Calculated properties

With PBEsol+D3(BJ), we obtain for ordered SnTe1.5S0.5 (Cm) a density of states within about 0.4 eV of the Fermi level of 0.439 states/eV per atom.
With LDA (VWN), we obtain for Hf2ZrNbO8 (Amm2) (remark: doubtful) a density of states within about 0.4 eV of the Fermi level of 0.305 states/eV per atom.
Calculations on gamma-ferrous orthosilicate with DFT-PBE yield a density of states within about 0.4 eV of the Fermi level of 0.428 states/eV per atom, a spin polarisation near the Fermi level of -99.90 % and a largest spin moment on one atom of 3.583 μB. As measured, Fe2SiO4 (fayalite, Pnma) has an ordered moment of 3.83 μB (for Fe, 35 K, M2 site, neutron diffraction).
Calculations on Fe2ScIn3S8 (R-3m) with PW91 yield a density of states within about 0.4 eV of the Fermi level of 0.379 states/eV per atom, a spin polarisation near the Fermi level of -97.56 % and a largest spin moment on one atom of 3.168 μB.
With DFT-PBE, we obtain for Hf3Nb3Al2C4 (P3m1) (at 6 GPa) a density of states within about 0.4 eV of the Fermi level of 0.307 states/eV per atom.
With DFT-PBE, we obtain for ruthenium(IV) oxide (RuO2) (Pa-3) a density of states within about 0.4 eV of the Fermi level of 0.536 states/eV per atom.
With DFT-PBE, we obtain for TiCo6Ge3Si3 (P3m1) a density of states within about 0.4 eV of the Fermi level of 0.747 states/eV per atom, a spin polarisation near the Fermi level of -0.95 % and a largest spin moment on one atom of 0.155 μB.
With optB88-vdW, we obtain for Hf3Al3C5 (P63/mmc) (+1% biaxial strain in the (0001) plane) a density of states within about 0.4 eV of the Fermi level of 0.085 states/eV per atom.
Calculations on TaMo2ReS8 (P2/m) (at 1.5 GPa) with DFT (LDA) yield a density of states within about 0.4 eV of the Fermi level of 0.449 states/eV per atom.
With DFT-PBEsol, we obtain for In2Ga (Fmmm) (Fmmm-type ordering) a density of states within about 0.4 eV of the Fermi level of 0.426 states/eV per atom.
Calculations on HfZr2N3 (Cm) (+2.4% uniaxial deformation along [001]) with DFT-PBEsol yield a density of states within about 0.4 eV of the Fermi level of 0.259 states/eV per atom, an energy relative to the unstrained cell of 6.970 meV/atom and a uniaxial stress, positive in tension of 7.892 GPa.
With DFT-r2SCAN, we obtain for Si (Pm-3m) a density of states within about 0.4 eV of the Fermi level of 0.415 states/eV per atom.
With DFT-PBEsol, we obtain for MnNF (Pmn21) (+1% uniaxial deformation along [001]) a density of states within about 0.4 eV of the Fermi level of 0.544 states/eV per atom, a spin polarisation near the Fermi level of -33.73 %, a largest spin moment on one atom of 2.913 μB, an energy relative to the unstrained cell of 0.177 meV/atom and a uniaxial stress, positive in tension of 0.746 GPa.
With DFT-PBE, we obtain for Ir2Al9 (P21/c) (-3.6% uniaxial deformation along [001]) a density of states within about 0.4 eV of the Fermi level of 0.216 states/eV per atom, an energy relative to the unstrained cell of 14.00 meV/atom and a uniaxial stress, positive in tension of -7.542 GPa.
Calculations on ZrW4Ti3Si8 (Pm) with DFT (LDA) yield a density of states within about 0.4 eV of the Fermi level of 0.623 states/eV per atom and a largest spin moment on one atom of 0.002 μB.
Calculations on manganese disulfide (MnS2) (Pa-3) (magnetic ordering: ferromagnetic) with DFT-r2SCAN (remark: doubtful: the average over energy may be far from the value at the Fermi level itself, and can even change the other way) yield a density of states within about 0.4 eV of the Fermi level of 0.314 states/eV per atom.